First-principles data

* Y2Pt4CuGe3 in P-4m2: r²SCAN small-sphere absorption in water over the 400–700 nm range 20 μm²/μm³, small-sphere absorption in water over the 700–1350 nm range 6.9 μm²/μm³